crystal, space group, system, experiment, functional, remark, result
amorphous indium gallium oxide with an atomic In:Ga ratio of 1:5, -, "Ga atom (neighbours O at 1.87, 1.87, 1.88 and 1.96 Å; nearest metal Ga at 2.92 Å; 3.53 Å from the defect) at an O vacancy holding one H (charge 0; as H on metal; the missing O was bonded to 3 Ga; nearest metals Ga at 1.7 Å, Ga at 1.8 Å, Ga at 2.2 Å, Ga at 3.4 Å and Ga at 3.5 Å)", -, HSE06 on r²SCAN geometries, a learned potential made the glass; it may ionize in a larger cell; this form is never the stable one in HSE06, l = 0 component of the spin population in the atom's PAW augmentation sphere 0.033 electrons; p-electron spin moment of the atom within its PAW sphere 0.033 electrons; net spin of d character in the atom's projector augmented-wave sphere 0.011 electrons
dissociation of TaF(OH)⁺ into TaF and OH⁺ in the gas phase, -, -, -, ωB97M-V//ωB97X-D3(BJ), not checked against measurements, dissociation energy at 0 K 11.01 eV
amorphous In-Ga-Zn-O (In:Ga:Zn = 1:3:2), -, "Ga atom (bonded to 4 O; 3.81 Å from the defect) at an O vacancy (charge +2; the missing O was bonded to 1 In and 2 Ga; nearest metals Ga at 2.3 Å, In at 2.3 Å, Ga at 2.8 Å, Ga at 3.2 Å and Ga at 3.2 Å)", -, DFT-r2SCAN, "such values missed their lab check; a learned potential made the glass; the sign means little, as η is near 1", C_Q (e²qQ/h) of ⁷¹Ga 18.0 MHz; η (EFG) 0.97
zinc-blende ZnSe, F-43m, Ga on Zn's site, "ZnSe (F-43m): defect level below the conduction band = 27.2 meV (for Ga, donor)", HSE06 + a hydrogenic model with r²SCAN's band mass, the host's gap may be too narrow; this method missed its lab check, charge-state transition level (+/0) referenced to the VBM 2.40 eV; charge-state transition level (+/0) under the CBM 0.02 eV
pyridine adsorbed on α-cristobalite SiO2(101) with 4.9 F per nm², -, "coverage 0.61 per nm², intact", -, RPA+rSE@PBEsol//r²SCAN+rVV10, not checked against measurements, adsorption energy (negative if bound) -0.60 eV
"slab model of the tetragonal ZrO2 (110) surface (P42/nmc, free-standing, 6 cation layers)", -, "indexed on a 3.6 × 3.6 × 5.2 Å cell, with 1 HF taken up on each face per 26 Å² cell", -, r²SCAN+rVV10, not checked against measurements, energy of the parent bulk crystal relative to the bulk monoclinic (P21/c) phase 60.9 meV per cation
self-trapped holes (a peroxide at charge +2) in amorphous In-Ga-Zn oxide (In:Ga:Zn = 1:4:1), -, "on atoms within a few Å of an O site at the top of the valence band, originally bonded to Ga at 1.84 Å, Zn at 2.04 Å, Ga at 2.18 Å, In at 2.27 Å", -, HSE06 (relaxed in HSE06), "a learned potential made the glass; not checked against measurements, and a related check on crystals missed; one site in one model; includes a lasting rearrangement of the glass", charge-state transition level (2+/0) under the CBM 1.84 eV; charge-state transition level (2+/+) under the CBM 1.71 eV; charge-state transition level (+/0) under the CBM 1.98 eV; charge-state transition level (2+/0) referenced to the VBM 1.06 eV; charge-state transition level (2+/+) referenced to the VBM 1.19 eV; charge-state transition level (+/0) referenced to the VBM 0.92 eV
the gas-phase dissociative ionization e⁻ + Ge(NH2) → Ge⁺ + NH2 + 2 e⁻, -, -, -, ωB97M-V//ωB97X-D3(BJ), not checked against measurements, thermochemical threshold at 0 K 11.28 eV
the gas-phase dissociative ionization e⁻ + WCl5(OEt) → WCl4(OEt)⁺ + Cl + 2 e⁻, -, -, -, r²SCAN-D4//ωB97X-D3(BJ), not checked against measurements, thermochemical threshold at 0 K 10.28 eV
formation of HF* and Al* from AlF* and H* on W(110), -, -, -, harmonic transition-state theory on RPBE//rev-vdW-DF2, -, "log10 of the forward rate coefficient in s⁻¹ per surface site at 200 °C, for unit coverages of the reactants -13.2; log10 of the forward rate coefficient in s⁻¹ per surface site at 300 °C, for unit coverages of the reactants -8.4; log10 of the forward rate coefficient in s⁻¹ per surface site at 400 °C, for unit coverages of the reactants -4.9; log10 of the site-normalized backward rate constant in s⁻¹ at unit coverages, 300 °C 13.1"
amorphous InGaZnO4 generated with a cooling rate of 3 K/ps, -, "Ga atom (bonded to 4 O at 1.82 to 1.85 Å), defect-free, quenched sample 3", -, DFT-r2SCAN, "such values missed their lab check; a learned potential made the glass; the sign means little, as η is near 1", C_Q (e²qQ/h) of ⁷¹Ga -8.9 MHz; η (EFG) 0.91
brookite TiO2 with 2 Al for Ti and 2 Sb for Ti in 8 formula units, -, "lowest arrangement found, stress-free, space group P-1", -, HSE06 on r²SCAN+rVV10 geometries, not checked against measurements; the brookite cell's phonons weren't tested, theoretical band gap 4.15 eV